{"formula": "Cl6CsRb2Tl3", "sg": "#12", "xc": "r2SCAN+rVV10", "electrons per atom (filled shells, Tl 6p)": 0.7, "electrons per atom (filled shells, Cl 3p)": 5.6, "band centre from the valence band top (filled shells, Cl 3p) [eV]": -1.52}
{"formula": "Bi2Pd4Sb2Zr3", "sg": "#121", "xc": "r²SCAN", "electrons per atom (filled shells, Bi 6p)": 3.6, "band centre from the valence band top (filled shells, Bi 6p) [eV]": -2.61, "electrons per atom (filled shells, Sb 5s)": 1.6, "band centre from the valence band top (filled shells, Sb 5s) [eV]": -9.92, "electrons per atom (filled shells, Sb 5p)": 3.6, "band centre from the valence band top (filled shells, Sb 5p) [eV]": -3.22}
{"formula": "Ga3La2Ni4Sn", "sg": "#115", "xc": "r²SCAN", "electrons per atom (filled shells, Sn 5p)": 2.8, "band centre from the Fermi level (filled shells, Sn 5p) [eV]": -3.17}
{"formula": "Cr3S4", "sg": "#227", "xc": "r²SCAN", "electrons per atom (filled shells, Cr 3d)": 4.7, "band centre from the Fermi level (filled shells, Cr 3d) [eV]": -2.47, "electrons per atom (filled shells, S 3p)": 4.7, "band centre from the Fermi level (filled shells, S 3p) [eV]": -3.80}
{"formula": "La5GaTe4", "sg": "I4/m", "xc": "r2SCAN+rVV10", "electrons per atom (filled shells, La 5d)": 2.1, "band centre from the Fermi level (filled shells, La 5d) [eV]": -2.66, "electrons per atom (filled shells, La 4f)": 0.2, "band centre from the Fermi level (filled shells, La 4f) [eV]": -2.06, "electrons per atom (filled shells, Ga 4s)": 1.2, "band centre from the Fermi level (filled shells, Ga 4s) [eV]": -5.56}
{"formula": "Y3CoGe2", "sg": "Pnma", "xc": "r²SCAN", "electrons per atom (filled shells, Y 4d)": 2.0, "band centre from the Fermi level (filled shells, Y 4d) [eV]": -2.06, "electrons per atom (filled shells, Co 3d)": 7.9, "band centre from the Fermi level (filled shells, Co 3d) [eV]": -1.92, "electrons per atom (filled shells, Ge 4s)": 1.4, "band centre from the Fermi level (filled shells, Ge 4s) [eV]": -8.61}
{"formula": "SrPtSi2", "sg": "R-3m", "xc": "r²SCAN", "electrons per atom (filled shells, Pt 5d)": 9.0, "band centre from the Fermi level (filled shells, Pt 5d) [eV]": -4.43, "electrons per atom (filled shells, Si 3p)": 3.1, "band centre from the Fermi level (filled shells, Si 3p) [eV]": -3.40}
{"formula": "AgMgYZn", "sg": "#216", "xc": "r²SCAN", "electrons per atom (filled shells, Y 4d)": 2.9, "band centre from the Fermi level (filled shells, Y 4d) [eV]": -1.70, "electrons per atom (filled shells, Ag 4d)": 9.8, "band centre from the Fermi level (filled shells, Ag 4d) [eV]": -5.11, "electrons per atom (filled shells, Zn 3d)": 10, "band centre from the Fermi level (filled shells, Zn 3d) [eV]": -7.22}